DFT results

Crystal; Space group; System; Functional; Remark; Result
aqueous acid hydrolysis of the Si-H bond of SiH2(SiH3)-H, a cluster model of silicon, with H3O⁺; -; 3 extra explicit H2O, [etchant] = 1 M, direct route, no adduct; LC-ωPBE-D3(BJ)/SMD//B3LYP-D4; "this method missed its lab check; the change with temperature is unreliable; probably too high, as the hydronium must stay beside the bond"; "log10(k_Eyring/s⁻¹) per bond at 80 °C with 1 mol/L etchant -8.6; log10(k_Eyring/s⁻¹) per bond at 160 °C with 1 mol/L etchant -6.2"
CHCHCCHCHCC* → CHCHCCHCH* + C2* on Al-terminated NiAl(100); -; -; r2SCAN+rVV10//rev-vdW-DF2; the same calculation in rev-vdW-DF2 missed its lab check; Ea from the adsorbed reactant 1.27 eV
wurtzite ZnO; P63mc; Te on O's site, net spin 0 μB at charge +2 and 1 μB at charge +1; HISS; -; "total mass-weighted distortion ΔQ (+2/+1) 7.98 amu^½ Å; largest single-atom relaxation between charge states +2 and +1 0.87 Å"
solid La(C13H28N3)(C5H5)2 (C13H28N3 has SMILES CC(C)N=C([N-]C(C)C)N(C(C)C)C(C)C); -; hypothetical molecular crystal built by substitution into the Y analogue's structure, P21/c, 4 f.u. per primitive cell; PBE0-D4//rev-vdW-DF2; the same calculation in rev-vdW-DF2 missed its lab check on differences between like compounds; "magnitude of the static lattice energy (vibrations neglected) 121.1 kJ mol⁻¹; approximate solid-to-gas enthalpy change at 298 K (static energy change − 2RT) 116.1 kJ mol⁻¹; ΔE_disp (D4 part of the static sublimation energy) 137.8 kJ mol⁻¹"
diamond (carbon); -; magnesium-vacancy complex (Va_{C}–Mg_{C}), N↑ − N↓ equivalent to 1 μB at q = +1 and 0 μB at q = 0; HISS + one-dimensional multiphonon theory with HSE06 coupling; "the spin is unsure; may be a broken-symmetry spin state; from an extrapolated curve; such values missed their lab check badly, and real capture can be far faster"; direct multiphonon-emission cross section for valence-band hole capture at room temperature, q = 0 3.8e-17 cm²
hexafluorobutadiene adsorbed on amorphous HfO2 with 6.7 F per nm²; -; coverage 0.84 per nm², intact; r2SCAN+rVV10; "one small patch, and a learned potential made the glass; the surface is metastable, as it has a lower form"; "total Bader charge summed over the adsorbate atoms, net of nuclear charge 0.02 e; vacuum level shift upon adsorption -0.82 eV"
Cu substituted at Si sites of the B20 CoSi(001)/WC-type TaN(0001) coincidence interface, Ta-terminated on the TaN side; -; area per solute 1.54 nm², supercell with 8:21 surface cells, rotation angle 0°, in-plane strains in TaN of -0.5% and -1.5%; PBEsol; "the same calculation in r2SCAN missed its lab check; an idealized interface, with no sites tried inside the TaN; the interface was relaxed in a higher electronic state; the conductor would break within itself first"; effect of solute on work of separation, per solute atom, Rice-Wang (positive = cohesion-enhancing, negative = embrittling), TaN-side fracture surface carrying the solute 1.71 eV
Al3Ni; Pnma; vacancy-oxygen pair (Va_{Al}–O_{i}), 4c-site Al vacancy; r2SCAN; -; "ΔV_rel, 192-site supercell 6.3 Å^3; distance from the point-defect atom to the closest aluminum atom 1.78 Å; distance from the O defect atom to the center of the vacant site 2.26 Å; net atomic charge of the O defect atom from Bader analysis -1.81 e"
Os2Al3; I4/mmm; free-standing [110] nanowire (d = 1.18 nm), 35 atoms per unit cell, composition Al21Os14; PBEsol on rescaled r2SCAN geometries; "partly reconstructed from the ideal cut; its moments gain little, and may vanish with more k-points"; g(EF), electronic density of states per atom at the Fermi level 0.531 states/(eV atom)
gas-phase dissociation LaCl3(thf)⁻ → LaCl2(thf)⁻ (as loosely held pieces) + Cl; -; thf: tetrahydrofuran; ωB97M-V//ωB97X-D3(BJ); not checked against measurements; dissociation energy (T = 0 K) 5.72 eV
bare bixbyite In2O3(111); -; "surface In atom (bonded to 5 O, and to Cl of the adsorbate; 0.9 Å below the adsorbate-free surface's top heavy atom) beside intact adsorbed HfCl4, coverage 0.56 per nm²"; PBEsol ΔSCF on r2SCAN+rVV10 geometries; "its lab check passed, but had no case like this; partly dissociated, with a bond stretched by over 18%; its calibration, in a metal, may not carry over; at best metastable, as a reacted form is lower"; In 3d5/2 BE (vs. E_vac of the adsorbate-free surface, one-point calibration to experiment) 449.49 eV
clean Si0.25Ge0.75(001)-2×1 slab; -; "band of the symmetric Si-Cl stretch of Cl bonded to Si (mixed with the Si-Si stretch of SiH bonded to two Cl and Si; one mode per cell) at the reacting site after the step SiH2Cl2(g) → SiHCl2* + H* (at the two atoms of one dimer (bare Si and bare Si)), cell area 2.5 nm²"; r2SCAN+rVV10; the product may have lower forms; share of the assigned vibration in the band 59 %